When aqueous [Zr(HPO4)2(OH)(H2O)2]⁻ (pentagonal bipyramidal, singlet, ligand bound by 4 phosphoryl O, protonated at phosphoryl O ×2; ligand, in any protonation state: phosphate) is calculated with B3LYP-D4/C-PCM with no outer waters, the highest harmonic vibrational frequency is 3840 cm^-1.
We ran harmonic transition-state theory on rev-vdW-DF2 on cleavage of H₂O₂* to 2 OH* on Ir(111) at 1.9 EtCp nm⁻² precoverage (surface cell area 1.61 nm²) (remark: this method missed its lab check on clean surfaces' barriers; any barrier to entering the layer is left out) and found that its base-10 logarithm of the reaction probability per incident gas molecule at 300 °C, if not blocked by the layer is 0.0.
When an O atom (bonded to 3 Ga; 3.12 Å from the defect) at an O vacancy (charge 0; the missing O was bonded to 3 Ga; nearest metals Ga at 1.5 Å, Ga at 1.6 Å, Ga at 2.1 Å, Ga at 3.3 Å and Ga at 3.4 Å) in amorphous In-Ga oxide (In:Ga = 1:5) is calculated with r²SCAN (remark: such values missed their lab check; a learned potential made the glass), the ¹⁷O quadrupolar coupling constant C_Q is 5.52 MHz and the asymmetry ηQ of the quadrupole coupling tensor is 0.63.
When a primary F recoil in AlF₃ (α-AlF₃, 2 Al neighbours, 176-atom supercell at 0 K, PKA ≈3° off a bond axis pointing towards that neighbour, 3° from the closest bond direction, 124° from c, impact parameter 0.1 Å with the Al atom 1.8 Å ahead, single trajectory at E_PKA = 56.3 eV) is calculated with r²SCAN molecular dynamics (remark: the pseudopotentials are a few % off in the closest collision), the PKA displacement at t = 342.76 fs is 0.29 Å.